compound & space group & theory & result \\
\hline
Rb8Sb2Se & Immm & r2SCAN+rVV10 & calculated energy band gap 0.7 eV \\
Tl$_2$MnSnTe$_4$ & I$\bar{4}$2m & r2SCAN+rVV10 & closest Mn–Te contact distance 2.77 angstrom; closest Sn–Te contact distance 2.78 angstrom; shortest Tl–Tl distance 3.53 angstrom \\
V$_2$FeCoP$_2$ & Pmc2$_1$ & r²SCAN & V 3d orbital occupancy per atom 4.1; E$_F$-referenced center of mass of the occupied V 3d partial DOS -2.43 eV; Fe 3d orbital occupancy per atom 7.0; E$_F$-referenced center of mass of the occupied Fe 3d partial DOS -2.34 eV; Co 3d orbital occupancy per atom 7.9; E$_F$-referenced center of mass of the occupied Co 3d partial DOS -2.55 eV \\
MgIn2GeO6 & R3 & r²SCAN & density-of-states mass of conduction electrons 0.26 m0; effective density of states in the conduction band at 300 K 3.4e+18 per cm³; energy separation to the next conduction band 3.03 eV; valence-band hole effective mass 3.1 m0; valence-band density-of-states effective mass 11 m0; N$_V$ (300 K) 8.9e+20 per cm³ \\
FeNi$_2$ & I4$_1$/amd & r²SCAN & enthalpy of formation -0.1 eV atom⁻¹ \\
CaMg$_{14}$CrO$_{16}$ & Pmmm & r2SCAN+U & absolute value of eQV_zz/h at the chromium nucleus 19.6 MHz; max. NQR freq. (Cr) 10.8 MHz \\
Fr3K2H5 & C2/m & r2SCAN+rVV10 & ΔE$_{hull}$ 24 meV/atom; D$_{calc}$ 4.39 g cm⁻³; formation enthalpy with spin-orbit coupling -0.239 eV atom⁻¹ \\
FeNiPt$_2$ & Pmmm & r²SCAN & closest Ni–Pt contact distance 2.64 angstrom; closest Fe–Pt contact distance 2.66 angstrom \\
Ra$_2$HfSe$_4$ & I4/mmm & r2SCAN+SOC & energy separation of the spin-split valence bands 0.00 meV; valence-band spin-splitting strength α$_v$ 0.00 eV Å; conduction-band spin splitting 0.00 meV; conduction-band spin-splitting constant α 0.00 eV Å \\
YScBiTe & R3m & r2SCAN+rVV10 & mean Bader basin volume V$_{Bader}$ of Y 19.1 Å3; mean Bader basin volume V$_{Bader}$ of Sc 12.5 Å3; mean Bader basin volume V$_{Bader}$ of Bi 41.1 Å3; mean Bader basin volume V$_{Bader}$ of Te 40.5 Å3 \\
Ba6SrMg2 & C2/m & r²SCAN & enthalpy of formation 0.0 eV atom⁻¹ \\
Fe2Ge3 & Pcca & r2SCAN+SOC & MAE density 0.091 MJ/m³; magnetic anisotropy ΔE 0.020 meV per magnetic atom \\
TiCoRuGa & F$\bar{4}$3m & r²SCAN & B/G ratio 1.86; longitudinal sound velocity 6.55 km/s; transverse elastic wave velocity v$_t$ 3.66 km/s; v$_m$ 4.08 km/s; Debye temperature 517 K; glass limit of κ$_{lat}$ 1.4 W/(m·K) \\
Ni$_2$PtSn & P4/mmm & r²SCAN & EFG V$_{zz}$ (Ni) -3.15 ×10²¹ V/m²; asymmetry parameter of the electric field gradient at Ni 0.03; absolute value of eQV_zz/h at the nickel nucleus 12.4 MHz; max. NQR freq. (Ni) 6.18 MHz; EFG V$_{zz}$ (Sn) 0.74 ×10²¹ V/m²; asymmetry parameter of the electric field gradient at Sn 0.00 \\
C12H14N2O3S & P-1 & r2SCAN+rVV10 & N 2p orbital occupancy per atom 3.6; occupied N 2p band center relative to the valence band maximum -6.12 eV; S 3p orbital occupancy per atom 4.4; occupied S 3p band center relative to the valence band maximum -1.23 eV \\
SrRh$_2$SnAs & P4/nmm & r²SCAN & volume-normalised absorption cross-section of a small spherical particle in water over 400–700 nm 27 μm²/μm³; volume-normalised absorption cross-section of a small spherical particle in water over 700–1350 nm 6.2 μm²/μm³ \\
Ba$_2$AgAu$_3$ & Fmmm & r²SCAN & L* 75; color coordinate a* 0.00; b* 10; CIELAB chroma 10 \\
Na$_3$Mg(CO$_3$)(PO$_4$) & P2$_1$/m & r²SCAN & band gap pressure coefficient 65.4 meV/GPa; calculated ∂E$_g$/∂(ln V) -4.40 eV; calculated volume deformation potential of the minimum direct band gap -4.44 eV; incompressibility K 67.3 GPa \\
ordered Cs$_{0.5}$Rb$_{1.5}$CuAs & Pm & r2SCAN+rVV10 & second-order elastic constant C$_{11}$ 34.9 GPa; second-order elastic constant C$_{12}$ 11.7 GPa; second-order elastic constant C$_{13}$ 22.3 GPa; second-order elastic constant C$_{22}$ 30.6 GPa; second-order elastic constant C$_{23}$ 18.3 GPa; second-order elastic constant C$_{33}$ 27.7 GPa \\
elemental bismuth (Bi) & Cmmm & r2SCAN+rVV10 & bandwidth of hyperbolic dispersion 0.00 eV; average interband dielectric loss factor ε″ over the 800–2500 nm band 47 \\
KPbO$_2$ & P$\bar{1}$ & r²SCAN & K 3p orbital occupancy per atom 6.0; occupied K 3p band center relative to the valence band maximum -12.41 eV; Pb 6s orbital occupancy per atom 1.3; occupied Pb 6s band center relative to the valence band maximum -6.42 eV; Pb 6p orbital occupancy per atom 1.1; occupied Pb 6p band center relative to the valence band maximum -2.61 eV \\
Ca$_3$Pt$_4$Al$_4$ & I$\bar{4}$3m & r²SCAN & calculated energy band gap 0.0 eV \\
ordered CrSI$_{0.5}$Cl$_{0.5}$ & Pmm2 & r2SCAN+rVV10 & hole mass along the b-axis 0.70 m0; effective hole mass parallel to a 1.1 m0; c-axis hole effective mass 5.1 m0 \\
CaCu$_9$Al$_4$ & I4/mcm & r²SCAN & interband ε$_2$ at 0.5 eV 149; interband ε$_2$ at 0.75 eV 76; interband ε$_2$ at 1 eV 41; interband ε$_2$ at 1.25 eV 21; interband ε$_2$ at 1.5 eV 13; interband ε$_2$ at 2 eV 11 \\
ordered Cu$_3$Ge$_{0.25}$Si$_{0.75}$ & P4/mmm & r²SCAN & enthalpy of formation 0.0 eV atom⁻¹ \\
Na$_6$O(AsO$_4$)Cl & F$\bar{4}$3m & r²SCAN & mean atomic volume 17 Å³/atom \\
LiMnTeO$_6$ & P312 & r²SCAN & unscreened Drude plasma frequency ħω_p 1.42 eV; lowest principal unscreened plasma frequency 1.12 eV; lowest plasmon energy 1.18 eV; width of the transparency window above the plasmon 0.30 eV; solar-weighted absorptance of an optically thick sample 81 %; daylight transmittance of a 10 nm film 92 % \\
Ca$_8$AgAl$_2$ & Immm & r²SCAN & shear modulus G 17.1 GPa; Young modulus 42.0 GPa; negative ratio of transverse to axial strain 0.23; D$_{calc}$ 2.29 g cm⁻³; incompressibility K 25.6 GPa; universal anisotropy factor A$_U$ 0.42 \\
Na2H2Se & C2/c & r²SCAN & EFG V$_{zz}$ (Na) 0.128 ×10²¹ V/m²; asymmetry parameter of the electric field gradient at Na 0.31; absolute value of eQV_zz/h at the sodium nucleus 0.322 MHz; max. NQR freq. (Na) 0.164 MHz; EFG V$_{zz}$ (H) 3.02 ×10²¹ V/m²; asymmetry parameter of the electric field gradient at H 0.00 \\
Cs3Ga4Al5 & I-4m2 & HSE & calculated minimum direct energy gap 0.67 eV; calculated fundamental gap including spin–orbit effects 0.31 eV \\
Ba$_2$AsTe$_4$ & P2$_1$/m & HSE & calculated fundamental gap including spin–orbit effects 0.00 eV \\
RaTeF & C2/m & r2SCAN+rVV10 & enthalpy of formation -2.7 eV atom⁻¹ \\